Crystal & Space group & System & Theory & Remark & Result \\
\hline
Ga6As5Sb & P3m1 & - & GFN1-xTB (tight binding) & - & lowest Γ-point phonon frequency excluding acoustic modes (imaginary reported as negative) 25.08 1/cm \\
strontium hafnate & C2/m & - & r2SCAN & - & lowest Γ-point phonon frequency excluding acoustic modes (imaginary reported as negative) 93.25 1/cm; ⟨ε∞⟩ 3.643; static refractive index n(0) averaged over directions 1.909 \\
yttrium hafnium platinum silicide (YHfPt4Si2) & P-6m2 & - & PET-OMat-S (machine-learned potential) & - & lowest Γ-point phonon frequency excluding acoustic modes (imaginary reported as negative) 67.78 1/cm \\
barium strontium oxide (BaSr2O3) & P-3m1 & - & r2SCAN & - & lowest Γ-point phonon frequency excluding acoustic modes (imaginary reported as negative) 67.19 1/cm; κl,avg (300 K) 4.287 W/m·K; κL perpendicular to c at room temperature 4.333 W/m·K; κph ∥ c at room temperature 4.194 W/m·K; lattice thermal conductivity (κxx + κyy + κzz)/3 at room temperature with one isotope per element 4.296 W/m·K \\
InGa3Te2Se2 & R3m & biaxial ε∥ = -1%, (0001) plane & PET-OMat-S+D3(BJ) (machine-learned potential) & - & lowest Γ-point phonon frequency excluding acoustic modes (imaginary reported as negative) 19.07 1/cm \\
Ba2La2O2S3 & C2/m & - & MACE-MPA-0 (machine-learned potential) & - & lowest Γ-point phonon frequency excluding acoustic modes (imaginary reported as negative) 57.11 1/cm \\
scandium gold oxide (ScAuO2) & R-3m & - & vdW-DF2 & - & lowest Γ-point phonon frequency excluding acoustic modes (imaginary reported as negative) 103.6 1/cm \\
cobalt ruthenium silicide (Co2RuSi2) & I4/mmm & biaxial ε∥ = +2%, (001) plane & PBEsol & - & lowest Γ-point phonon frequency excluding acoustic modes (imaginary reported as negative) -28.08 1/cm \\
Mn-Fe-Ga compound Mn2FeGa & P4/mmm & - & HSE06 & doubtful: it relaxed to a cell whose proportions differ from the given one's by over 8% & lowest Γ-point phonon frequency excluding acoustic modes (imaginary reported as negative) 155.3 1/cm \\
CrB-type tantalum monoboride & - & [001] axis strained by +1.5%, remaining dimensions unchanged & HSE06 & - & lowest Γ-point phonon frequency excluding acoustic modes (imaginary reported as negative) 162.0 1/cm \\
indium gallium aluminum phosphide (InGa2Al2P5) & I-4m2 & - & r2SCAN & - & lowest Γ-point phonon frequency excluding acoustic modes (imaginary reported as negative) 69.52 1/cm; κl,avg (300 K) 32.50 W/m·K; κL perpendicular to c at room temperature 39.33 W/m·K; lattice thermal conductivity (κxx + κyy + κzz)/3 at room temperature with one isotope per element 33.28 W/m·K \\
ordered Zr0.5Ti0.5Si & Amm2 & - & PBEsol & - & lowest Γ-point phonon frequency excluding acoustic modes (imaginary reported as negative) 176.2 1/cm; electron-phonon coupling constant λ 0.147; 300 K electron mean free path 17.19 nm \\
PbMg4SeTe4 & I4/mmm & - & PBEsol & - & lowest Γ-point phonon frequency excluding acoustic modes (imaginary reported as negative) 31.26 1/cm \\
Y-Zn-In compound Y2ZnIn & P4/mmm & uniaxially strained by +2.4% along [001] & vdW-DF-cx & - & lowest Γ-point phonon frequency excluding acoustic modes (imaginary reported as negative) 99.59 1/cm \\
W-Pt-Cu-Zn compound WPtCuZn & F-43m & - & r2SCAN & - & lowest Γ-point phonon frequency excluding acoustic modes (imaginary reported as negative) 117.7 1/cm \\
Sc2GeTe & P63/mmc & - & HISS & - & lowest Γ-point phonon frequency excluding acoustic modes (imaginary reported as negative) 78.55 1/cm \\